Calculated properties

formula; symmetry; case; functional; remark; result; experiment
(010)-oriented ottemannite ditin trisulfide surface; -; d_slab = 5.7 Å; HSE06@PBE; -; calculated band-gap energy 2.40 eV; bulk Sn2S3 (Pnma): band gap 1.09 eV
Hf3SSe5; Cm; two-dimensional (2D) nanosheet, 2 monolayers; r²SCAN+D3(BJ); -; ionisation energy 5.93 eV; -
ordered SnS0.25Se1.75; C2; -; r²SCAN; -; volume 32.1 Å3/atom; -
(100)-oriented Ni2GaAs surface; Pmn2_1; d_slab = 6.9 Å; LDA; -; electron work function 4.93 eV; -
(110)-oriented half-Heusler ScAuSn surface; F-43m; d_slab = 9.1 Å; GGA-PBEsol; -; "mean nearest-neighbour distance 2.731 angstrom; slab thickness between the outermost nuclei 7.265 angstrom; minimum interatomic distance 2.654 angstrom"; -
CsMgCl3; P63/mmc; (10-10) surface, 18.7 Å film; GGA-PBEsol; -; "mean nearest-neighbour distance 2.696 angstrom; slab thickness between the outermost nuclei 16.44 angstrom; minimum interatomic distance 2.464 angstrom"; -
ordered Sn0.5Si0.5O2; I4_1/a; -; rigid-ion Morse (force field); -; volume 10.1 Å3/atom; -
Sc2InN3; Immm; Ge dopant on a N site (site 1 of 2), substituted fraction x = 1/15; LDA; doubtful: it includes the strain energy of another functional's geometry; substitutional energy 6.26 eV; -